Calculated properties

[r2SCAN] amorphous Co75Hf15B10 (remark: a learned potential made the glass): mass density ρ_m = 10.15 g cm⁻³, average atomic coordination = 12.1, bond length averaged over all bonds = 2.547 angstrom, per-atom formation energy = -0.0493 eV/atom
[r2SCAN+rVV10] amorphous Nb54La32Si14 oxide (remark: a learned potential made the glass): mass density ρ_m = 4.952 g cm⁻³, E = 69.4 GPa, cation coordination number (mean) = 5.98, bond length averaged over all bonds = 2.159 angstrom, per-atom formation energy = -3.19 eV/atom
[r2SCAN] Ni69La25P6 glass (remark: a learned potential made the glass): mass density ρ_m = 7.709 g cm⁻³, average atomic coordination = 10.9, bond length averaged over all bonds = 2.786 angstrom, per-atom formation energy = -0.294 eV/atom
[r2SCAN+rVV10] amorphous Al2O3-ZrO2-La2O3 (molar ratio 51.2:34.7:14) (remark: a learned potential made the glass): mass density ρ_m = 4.319 g cm⁻³, E = 117 GPa, cation coordination number (mean) = 5.23, bond length averaged over all bonds = 2.037 angstrom, per-atom formation energy = -3.42 eV/atom
[r2SCAN+rVV10] amorphous Ta87Ba13 oxide (remark: a learned potential made the glass): mass density ρ_m = 7.471 g cm⁻³, E = 90.8 GPa, cation coordination number (mean) = 6.09, bond length averaged over all bonds = 2.117 angstrom, per-atom formation energy = -3.09 eV/atom
[r2SCAN] Zr54Ti24Ni22 glass (remark: a learned potential made the glass): mass density ρ_m = 6.480 g cm⁻³, average atomic coordination = 12.3, bond length averaged over all bonds = 2.995 angstrom, per-atom formation energy = -0.0794 eV/atom
[r2SCAN+rVV10] amorphous ZrO2-Ta2O5-TiO2-Al2O3 (molar ratio 59.9:11.4:20.4:8.4) (remark: a learned potential made the glass): mass density ρ_m = 5.575 g cm⁻³, E = 129 GPa, cation coordination number (mean) = 5.98, bond length averaged over all bonds = 2.042 angstrom, per-atom formation energy = -3.41 eV/atom
[r2SCAN+rVV10] amorphous SiO2-P2O5-BaO-Na2O (molar ratio 78.2:12.1:6.9:2.9) (remark: a learned potential made the glass): mass density ρ_m = 2.464 g cm⁻³, E = 47.0 GPa, cation coordination number (mean) = 4.17, bond length averaged over all bonds = 1.743 angstrom, per-atom formation energy = -2.82 eV/atom
[r2SCAN+rVV10] amorphous ZnO-WO3-SiO2 (molar ratio 75:14:11) (remark: a learned potential made the glass): mass density ρ_m = 5.599 g cm⁻³, E = 79.4 GPa, cation coordination number (mean) = 4.39, bond length averaged over all bonds = 1.929 angstrom, per-atom formation energy = -1.93 eV/atom
[a learned potential] amorphous Ge36Si16Se48: ρ_mass = 4.073 g cm⁻³, number density (ρ_N) = 35.78 atoms/nm³, average coordination number Z = 3.038
[r2SCAN+rVV10] amorphous SiO2-B2O3-ZrO2 (molar ratio 71.8:17.6:10.6) (remark: a learned potential made the glass): mass density ρ_m = 2.353 g cm⁻³, E = 47.0 GPa, cation coordination number (mean) = 3.76, bond length averaged over all bonds = 1.598 angstrom, per-atom formation energy = -2.91 eV/atom
[r2SCAN+rVV10] amorphous SnO2-In2O3-Al2O3-ZnO (molar ratio 55.8:16.9:13:14.3) (remark: a learned potential made the glass): mass density ρ_m = 6.037 g cm⁻³, E = 127 GPa, cation coordination number (mean) = 5.34, bond length averaged over all bonds = 2.037 angstrom, per-atom formation energy = -2.02 eV/atom
[r2SCAN+rVV10] amorphous Ta2O5-Al2O3-TiO2 (molar ratio 57.5:31.1:11.3) (remark: a learned potential made the glass): mass density ρ_m = 6.363 g cm⁻³, E = 100 GPa, cation coordination number (mean) = 5.21, bond length averaged over all bonds = 1.913 angstrom, per-atom formation energy = -3.08 eV/atom
[r2SCAN+rVV10] amorphous Zn54In34Si12 oxide (remark: a learned potential made the glass): mass density ρ_m = 5.588 g cm⁻³, E = 93.9 GPa, cation coordination number (mean) = 4.62, bond length averaged over all bonds = 2.015 angstrom, per-atom formation energy = -1.84 eV/atom
[r2SCAN] Fe56Ni33Ta11 glass (remark: a learned potential made the glass): mass density ρ_m = 9.581 g cm⁻³, average atomic coordination = 12.5, bond length averaged over all bonds = 2.591 angstrom, per-atom formation energy = 0.0528 eV/atom
[r2SCAN+rVV10] amorphous SnO2-ZnO-Ga2O3 (molar ratio 51.6:40.9:7.5) (remark: a learned potential made the glass): mass density ρ_m = 6.163 g cm⁻³, E = 117 GPa, cation coordination number (mean) = 5.16, bond length averaged over all bonds = 2.023 angstrom, per-atom formation energy = -1.74 eV/atom
[r2SCAN+rVV10] amorphous SiO2-Al2O3-ZrO2 (molar ratio 59.4:14.3:26.3) (remark: a learned potential made the glass): mass density ρ_m = 3.085 g cm⁻³, E = 82.9 GPa, cation coordination number (mean) = 4.49, bond length averaged over all bonds = 1.809 angstrom, per-atom formation energy = -3.14 eV/atom
[r2SCAN+rVV10] amorphous Se35Te33Ge32 (remark: a learned potential made the glass): mass density ρ_m = 4.769 g cm⁻³, E = 18.8 GPa, average atomic coordination = 2.66, bond length averaged over all bonds = 2.511 angstrom, per-atom formation energy = -0.0730 eV/atom
[r2SCAN+rVV10] amorphous SiO2-SrO (molar ratio 71:29) (remark: a learned potential made the glass): mass density ρ_m = 3.007 g cm⁻³, E = 60.5 GPa, cation coordination number (mean) = 4.74, bond length averaged over all bonds = 2.013 angstrom, per-atom formation energy = -3.09 eV/atom
[r2SCAN+rVV10] amorphous SnO2-SiO2 (29 mol% SiO2, balance SnO2) (remark: a learned potential made the glass): mass density ρ_m = 5.213 g cm⁻³, E = 95.8 GPa, cation coordination number (mean) = 5.19, bond length averaged over all bonds = 1.960 angstrom, per-atom formation energy = -2.04 eV/atom
[r2SCAN+rVV10] amorphous In2O3-ZnO-SiO2 (molar ratio 48.1:26.7:25.2) (remark: a learned potential made the glass): mass density ρ_m = 5.966 g cm⁻³, E = 96.8 GPa, cation coordination number (mean) = 5.12, bond length averaged over all bonds = 2.068 angstrom, per-atom formation energy = -1.99 eV/atom
[r2SCAN+rVV10] amorphous HfO2-Ta2O5 (molar ratio 84.4:15.6) (remark: a learned potential made the glass): mass density ρ_m = 9.164 g cm⁻³, E = 141 GPa, cation coordination number (mean) = 6.39, bond length averaged over all bonds = 2.079 angstrom, per-atom formation energy = -3.52 eV/atom
[a learned potential] amorphous Ge24Se56.2Te19.8: ρ_mass = 4.342 g cm⁻³, number density (ρ_N) = 30.04 atoms/nm³, average coordination number Z = 2.504
[r2SCAN+rVV10] amorphous Sb40S33Ge27 (remark: a learned potential made the glass): mass density ρ_m = 4.782 g cm⁻³, E = 34.2 GPa, average atomic coordination = 2.98, bond length averaged over all bonds = 2.572 angstrom, per-atom formation energy = -0.0493 eV/atom
[r2SCAN+rVV10] amorphous Sn51Zn49 oxide (remark: a learned potential made the glass): mass density ρ_m = 6.229 g cm⁻³, E = 118 GPa, cation coordination number (mean) = 5.15, bond length averaged over all bonds = 2.038 angstrom, per-atom formation energy = -1.69 eV/atom
[r2SCAN+rVV10] amorphous SiO2/ZnO-doped In2O3 (15.8 mol% SiO2 and 8.8 mol% ZnO) (remark: a learned potential made the glass): mass density ρ_m = 6.498 g cm⁻³, E = 106 GPa, cation coordination number (mean) = 5.46, bond length averaged over all bonds = 2.122 angstrom, per-atom formation energy = -1.90 eV/atom
[r2SCAN+rVV10] amorphous In2O3-GeO2 (molar ratio 57.5:42.5) (remark: a learned potential made the glass): mass density ρ_m = 6.233 g cm⁻³, E = 107 GPa, cation coordination number (mean) = 5.36, bond length averaged over all bonds = 2.079 angstrom, per-atom formation energy = -1.79 eV/atom
[r2SCAN+rVV10] amorphous B2O3-ZnO-MgO (molar ratio 36.1:39.5:24.5) (remark: a learned potential made the glass): mass density ρ_m = 3.317 g cm⁻³, E = 75.6 GPa, cation coordination number (mean) = 3.81, bond length averaged over all bonds = 1.735 angstrom, per-atom formation energy = -2.38 eV/atom
[r2SCAN+rVV10] amorphous Ga23Ge7Se56Te14 (remark: a learned potential made the glass): mass density ρ_m = 4.755 g cm⁻³, E = 23.5 GPa, average atomic coordination = 2.81, bond length averaged over all bonds = 2.458 angstrom, per-atom formation energy = -0.349 eV/atom
[r2SCAN+rVV10] amorphous Sb13As6Se61S20 (remark: a learned potential made the glass): mass density ρ_m = 4.209 g cm⁻³, E = 14.7 GPa, bond length averaged over all bonds = 2.425 angstrom, per-atom formation energy = -0.00136 eV/atom
[r2SCAN+rVV10] amorphous Al68Si20La12 oxynitride with 12% N (remark: a learned potential made the glass): mass density ρ_m = 3.571 g cm⁻³, E = 128 GPa, cation coordination number (mean) = 4.68, bond length averaged over all bonds = 1.922 angstrom, per-atom formation energy = -2.98 eV/atom
[r2SCAN+rVV10] amorphous Se67Ga17Ge16 (remark: a learned potential made the glass): mass density ρ_m = 4.380 g cm⁻³, E = 21.9 GPa, average atomic coordination = 2.81, bond length averaged over all bonds = 2.403 angstrom, per-atom formation energy = -0.337 eV/atom